DFT results

Formula  Space group  Theory  Result
tetragonal intermetallic Fe₆ZnGa  P4/mmm  r2SCAN meta-GGA  volume 12 Å³/atom
LiFeBr4  P21/c  r2SCAN+rVV10  largest atomic moment 3.76 μB; magnetisation 0.00 T; lead of parallel spins over the best other order -10 meV per magnetic atom
hexagonal lithium vanadium chloride (LiVCl₃)  P6₃/mmc  r2SCAN+U+rVV10  volume 29 Å³/atom
LuZnSn2  P4/nmm  r2SCAN meta-GGA  volume 22 Å³/atom